Simulation summary

GaMg2Ba in P4/nmm by DFT (r2SCAN) => Ga quadrupolar coupling constant C_Q (absolute value) 8.40 MHz, highest ν_NQR(Ga) 4.20 MHz
HgSrCs2F6 in Fm-3m by r²SCAN shifted to the HSE06 gap => long-wavelength index of refraction 1.54, high-frequency dielectric constant ε_∞ 2.37, refractive index at 589 nm 1.55, Abbe value 65, direct absorption edge (α = 1 μm⁻¹) 5.77 eV, calculated absorption threshold measured from the band-gap energy 0.46 eV
mullite-type Al2Fe2Bi2O9 by r²SCAN+U => E_above_hull 17 meV per atom, ρ_calc 6.34 g/cc, DFT+SOC formation energy -2.099 eV/atom
Cs2K4Fe2O5 in C2/m by r²SCAN+U => ⟨V_Bader⟩(Cs) 35.3 Å^3, ⟨V_Bader⟩(K) 19.8 Å^3, ⟨V_Bader⟩(Fe) 16.4 Å^3, ⟨V_Bader⟩(O) 18.6 Å^3
HfP2Se6 in R3 by r²SCAN+rVV10 shifted to the HSE06 gap => calculated absorption threshold measured from the band-gap energy 0.04 eV, direct absorption edge (α = 10 μm⁻¹) 2.82 eV, optical absorption coefficient for vertical transitions at a wavelength of 589 nm 0.00 per μm, ideal solar cell efficiency for a 0.5 μm thick absorber with direct absorption only 13.0 %
Mg4IrZn in I4/mcm by DFT (r2SCAN) => ΔH_f -0.2 eV/atom
HfInTe2 in R3m by r²SCAN+rVV10 => interband imaginary permittivity ε″ at 3 eV 9.8, interband imaginary permittivity ε″ at 5 eV 11
C4H9NO3 in P212121 by r²SCAN+rVV10 => C 2p PDOS per atom integrated over occupied states 2.6, barycentre of the filled part of the C 2p band referenced to the valence band edge E_v -4.95 eV, H 1s PDOS per atom integrated over occupied states 0.6, barycentre of the filled part of the H 1s band referenced to the valence band edge E_v -5.57 eV, O 2p PDOS per atom integrated over occupied states 4.8, barycentre of the filled part of the O 2p band referenced to the valence band edge E_v -2.81 eV